formula & space group & method & result \\
\hline
rhombohedral Zr$_3$GeO$_7$ & R3m, rhombohedral & r²SCAN & maximum thickness-extensional electromechanical coupling k_t² 5.2 %; maximum longitudinal piezoelectric strain coefficient 10.0 pC/N; e$_{33}$,max 1.79 C/m2; largest thin-film transverse piezoelectric coefficient e31,f 1.89 C/m2; maximum piezoelectric voltage constant g$_{33}$ 47.0 mV m/N; maximum energy harvesting figure of merit e$_{31}$,f²/ε 17.8 GPa \\
monoclinic KCN$_2$H & Cm, monoclinic & r²SCAN & maximum thickness-extensional electromechanical coupling k_t² 7.8 %; e$_{33}$,max 0.35 C/m2 \\
Na2TlAgF6 & R3 & r²SCAN & maximum thickness-extensional electromechanical coupling k_t² 4.4 %; maximum longitudinal piezoelectric strain coefficient 7.3 pC/N; e$_{33}$,max 0.37 C/m2; largest thin-film transverse piezoelectric coefficient e31,f 0.17 C/m2; maximum piezoelectric voltage constant g$_{33}$ 112.1 mV m/N; maximum energy harvesting figure of merit e$_{31}$,f²/ε 0.5 GPa \\
tetragonal zirconyl sulphate & I$\bar{4}$m2, tetragonal & r²SCAN & maximum thickness-extensional electromechanical coupling k_t² 2.1 %; maximum longitudinal piezoelectric strain coefficient 7.4 pC/N; e$_{33}$,max 1.13 C/m2; largest thin-film transverse piezoelectric coefficient e31,f 2.20 C/m2; maximum piezoelectric voltage constant g$_{33}$ 28.8 mV m/N; maximum energy harvesting figure of merit e$_{31}$,f²/ε 11.5 GPa \\
NaNb3O8 & Cm & r²SCAN & maximum thickness-extensional electromechanical coupling k_t² 48.5 %; maximum longitudinal piezoelectric strain coefficient 36.0 pC/N; e$_{33}$,max 6.38 C/m2; largest thin-film transverse piezoelectric coefficient e31,f 3.22 C/m2; maximum piezoelectric voltage constant g$_{33}$ 84.0 mV m/N; maximum energy harvesting figure of merit e$_{31}$,f²/ε 25.8 GPa \\
hexagonal lithium metagermanate & P6$_1$, hexagonal & r²SCAN & maximum thickness-extensional electromechanical coupling k_t² 16.3 %; maximum longitudinal piezoelectric strain coefficient 16.7 pC/N; e$_{33}$,max 1.38 C/m2; largest thin-film transverse piezoelectric coefficient e31,f 0.89 C/m2; maximum piezoelectric voltage constant g$_{33}$ 159.7 mV m/N; maximum energy harvesting figure of merit e$_{31}$,f²/ε 8.5 GPa \\
LaBiNb2O8 & P2 & r²SCAN & maximum thickness-extensional electromechanical coupling k_t² 2.3 %; maximum longitudinal piezoelectric strain coefficient 13.8 pC/N; e$_{33}$,max 1.29 C/m2; largest thin-film transverse piezoelectric coefficient e31,f 2.00 C/m2; maximum piezoelectric voltage constant g$_{33}$ 38.7 mV m/N; maximum energy harvesting figure of merit e$_{31}$,f²/ε 11.6 GPa \\
Zr3GeO8 & P-43m & r²SCAN & maximum thickness-extensional electromechanical coupling k_t² 0.9 %; maximum longitudinal piezoelectric strain coefficient 4.2 pC/N; e$_{33}$,max 0.75 C/m2; largest thin-film transverse piezoelectric coefficient e31,f 0.85 C/m2; maximum piezoelectric voltage constant g$_{33}$ 23.0 mV m/N; maximum energy harvesting figure of merit e$_{31}$,f²/ε 4.0 GPa \\
beta-gallium oxide hydroxide & - & r2SCAN+rVV10 & maximum thickness-extensional electromechanical coupling k_t² 9.5 %; maximum longitudinal piezoelectric strain coefficient 6.5 pC/N; e$_{33}$,max 1.85 C/m2; maximum piezoelectric voltage constant g$_{33}$ 53.4 mV m/N; hydrostatic piezoelectric strain constant 7.1 pC/N; largest shear piezoelectric strain constant 8.2 pC/N \\
hexagonal NaBa(CO$_3$)F & P$\bar{6}$m2, hexagonal & r²SCAN & maximum thickness-extensional electromechanical coupling k_t² 9.0 %; maximum longitudinal piezoelectric strain coefficient 26.2 pC/N; e$_{33}$,max 1.08 C/m2; maximum piezoelectric voltage constant g$_{33}$ 141.9 mV m/N; hydrostatic piezoelectric strain constant 0.0 pC/N; largest shear piezoelectric strain constant 52.4 pC/N \\
hexagonal NaBaCoH$_6$ & P6$_3$mc, hexagonal & r²SCAN & maximum thickness-extensional electromechanical coupling k_t² 4.9 %; maximum longitudinal piezoelectric strain coefficient 17.5 pC/N; e$_{33}$,max 0.46 C/m2; largest thin-film transverse piezoelectric coefficient e31,f 0.60 C/m2; maximum piezoelectric voltage constant g$_{33}$ 169.0 mV m/N; maximum energy harvesting figure of merit e$_{31}$,f²/ε 3.8 GPa \\
hexagonal SrBe$_3$O$_4$ & P$\bar{6}$2c, hexagonal & r²SCAN & maximum thickness-extensional electromechanical coupling k_t² 0.0 %; maximum longitudinal piezoelectric strain coefficient 0.4 pC/N; e$_{33}$,max 0.09 C/m2; largest thin-film transverse piezoelectric coefficient e31,f 0.11 C/m2; maximum piezoelectric voltage constant g$_{33}$ 5.8 mV m/N; maximum energy harvesting figure of merit e$_{31}$,f²/ε 0.2 GPa \\
rhombohedral Bi$_2$ScInO$_6$ & R3, rhombohedral & r²SCAN & maximum thickness-extensional electromechanical coupling k_t² 39.5 %; maximum longitudinal piezoelectric strain coefficient 88.8 pC/N; e$_{33}$,max 4.61 C/m2; largest thin-film transverse piezoelectric coefficient e31,f 5.26 C/m2; maximum piezoelectric voltage constant g$_{33}$ 124.7 mV m/N; maximum energy harvesting figure of merit e$_{31}$,f²/ε 47.5 GPa \\
trigonal PbB$_2$O$_3$F$_2$ & P31m, trigonal & r²SCAN & maximum thickness-extensional electromechanical coupling k_t² 21.2 %; maximum longitudinal piezoelectric strain coefficient 15.5 pC/N; e$_{33}$,max 1.63 C/m2; largest thin-film transverse piezoelectric coefficient e31,f 1.08 C/m2; maximum piezoelectric voltage constant g$_{33}$ 117.8 mV m/N; maximum energy harvesting figure of merit e$_{31}$,f²/ε 9.4 GPa \\
tetragonal InPS$_4$ & I$\bar{4}$, tetragonal & r2SCAN+rVV10 & maximum thickness-extensional electromechanical coupling k_t² 0.8 %; maximum longitudinal piezoelectric strain coefficient 5.3 pC/N; e$_{33}$,max 0.19 C/m2; largest thin-film transverse piezoelectric coefficient e31,f 0.35 C/m2; maximum piezoelectric voltage constant g$_{33}$ 66.8 mV m/N; maximum energy harvesting figure of merit e$_{31}$,f²/ε 1.3 GPa \\
orthorhombic Ca$_2$CdP$_2$ & Cmc2$_1$, orthorhombic & r2SCAN+rVV10 & maximum thickness-extensional electromechanical coupling k_t² 5.8 %; maximum longitudinal piezoelectric strain coefficient 19.3 pC/N; e$_{33}$,max 0.77 C/m2; largest thin-film transverse piezoelectric coefficient e31,f 0.95 C/m2; maximum piezoelectric voltage constant g$_{33}$ 114.1 mV m/N; maximum energy harvesting figure of merit e$_{31}$,f²/ε 5.8 GPa \\